First-principles data

| Compound | Symmetry | System | Functional | Remark | Result | experiment |
|---|---|---|---|---|---|---|
| VSSe | - | sheet, on the lattice of MoSSe | PBEsol | - | average nearest-neighbor distance ⟨dNN⟩ 2.376 angstrom; geometric thickness (center to center of the outermost atoms) 3.061 angstrom; average distance from the V site to its 6 nearest neighbors 2.402 angstrom | - |
| F4ScTl | P4/mmm | - | PET-MAD-S 1.6 (machine-learned potential) | doubtful: the cell is unstable against strain in DFT | stiffness matrix element C11 163.5 GPa; stiffness matrix element C12 10.46 GPa; stiffness matrix element C13 12.22 GPa; stiffness matrix element C33 79.31 GPa; stiffness matrix element C44 -20.01 GPa | - |
| Ge4S3Se4Te | P3m1 | on the lattice of Pt4TeS3Se4 | SCAN | - | electronic density of states near the Fermi level (within about 0.4 eV) 0.374 states/eV per atom | - |
| Zn4SnSiO8 | I-4 | on the lattice of Zn4GeSiO8 | HSE06@PBE | - | calculated energy band gap 3.82 eV | - |
| Al3As3InSb | Ima2 | on the lattice of GaAl3As3Sb | HSE06+D3(BJ) | - | calculated energy band gap 1.54 eV | - |
| Ge4Ni2PdRu | Pm | - | PBE | - | volume per atom 15.0 Å³/atom | - |
| InAlSb2 | P-4m2 | - | PBEsol | without LO-TO splitting | top zone-centre optical mode 308 cm-1 | - |
| Cd2ClSb | P3m1 | - | r2SCAN | - | electronic density of states near the Fermi level (within about 0.2 eV) 0.205 states/eV per atom; average Fermi velocity 5.983 10⁵ m/s | - |
| CHf6N5 | C2/m | +0.8% uniaxial strain along [100] | r2SCAN | - | maximum first-shell Hf–neighbour separation r_max 2.328 angstrom; mean lateral strain ε_lat -0.147 % | - |
| CNNb2 | Amm2 | - | WC | - | electronic density of states near the Fermi level (within about 0.4 eV) 0.415 states/eV per atom | - |
| face-centered cubic erbium metal | - | -0.8% uniaxial strain along [001] | MACE-MPA-0 (machine-learned potential) | - | strain energy Es 0.276 meV/atom; uniaxial tensile stress (negative in compression) -0.364 GPa | - |
| CrHf3N7Nb3 | Cm | +1.5% biaxial strain in the (010) plane, other dimensions held | LDA | - | electronic density of states near the Fermi level (within about 0.4 eV) 0.352 states/eV per atom; strain energy Es 9.056 meV/atom; average in-plane stress (σxx + σyy)/2 (tensile > 0) 9.189 GPa | - |
| CuSnS2 | P4mm | - | SCAN | - | electronic density of states near the Fermi level (within about 0.2 eV) 0.341 states/eV per atom; average Fermi velocity 6.111 10⁵ m/s | - |
| Pb2SeTe2Zn | P3m1 | - | revTPSS | - | reciprocal of the direction-averaged inverse hole effective mass 0.574 mₑ | - |
| O9Ru2SnSr3 | Cmmm | +1.5% biaxial strain in the (001) plane | PBE | doubtful | strain energy Es 6.011 meV/atom | - |
| B2 cobalt aluminide | - | at 12 GPa | r2SCAN | - | volume per atom 10.7 Å³/atom | - |
| Fe3Co4Pt5 | Pmmm | - | r2SCAN | - | magnetic moment 1.59 μ_B/atom | - |
| VN | P63/mmc | -1% biaxial strain in the (0001) plane | GFN1-xTB (tight binding) | - | wavenumber of the lowest-lying optical phonon at the Brillouin zone centre (negative if imaginary) 198.7 cm-1 | - |
| La2TiMnS6 | Fm-3m | - | SevenNet-l3i5 (machine-learned potential) | - | volume per atom 20.3 Å³/atom | - |
| PdSe2 | Pbca | - | PBEsol | doubtful: it includes the strain energy of another functional's geometry | ΔE relative to the pyrite structure -0.150 meV/atom | - |
| Co3Fe4Pt | Cmmm | +2% uniaxial strain along [010] | PBE | - | magnetic moment 2.13 μ_B/atom | - |
| I2InP2V | Pm | - | PBE+D3(BJ) | - | volume per atom 24.9 Å³/atom | - |
| S4SnTa | - | ultrathin sheet, +3% biaxial strain in its plane | PBE | - | electronic density of states near the Fermi level (within about 0.2 eV) 0.392 states/eV per atom; strain energy Es 14.65 meV/atom; mean normal membrane stress (tension positive) 2.044 N/m | - |
| BiGe2V | R3m | - | PBE | - | magnetic moment 0.36 μ_B/atom | - |
| Sr3MgPtO6 | R-3c | - | GLLB-SC | - | calculated minimum direct band gap 4.426 eV | - |
| Ba3Cd2As4 | C2/m | - | PBE | - | minimum first-shell coordination distance d_min of Cd 2.779 angstrom; maximum first-shell Cd–neighbour separation r_max 2.865 angstrom | - |
| BaPbZr2O6 | Pmm2 | -1.5% biaxial strain in the (001) plane | LDA | - | strain energy Es 5.949 meV/atom; average in-plane stress (σxx + σyy)/2 (tensile > 0) -4.307 GPa | - |
| O8Si2TaY | I-4m2 | +1% uniaxial strain along [100] | PBE | - | strain energy Es 1.045 meV/atom; uniaxial tensile stress (negative in compression) 3.212 GPa | - |
| Hf2ZrNbO8 | P-4m2 | -1.5% uniaxial strain along [110] | PBE | - | strain energy Es 3.131 meV/atom; uniaxial tensile stress (negative in compression) -5.783 GPa | - |
| ordered Na0.5Li0.5Cl | P4/mmm | - | HSE06 | - | calculated minimum direct band gap 7.022 eV | - |
| copper cobaltite | Fd-3m | +1.6% biaxial strain in the (001) plane, other dimensions held | PET-OMat-S (machine-learned potential) | - | strain energy Es 6.111 meV/atom; average in-plane stress (σxx + σyy)/2 (tensile > 0) 6.245 GPa | - |
| gallium antimonide | I-4m2 | - | PBE | - | bulk modulus K 50 GPa | GaSb (F-43m): bulk modulus 56.5 GPa |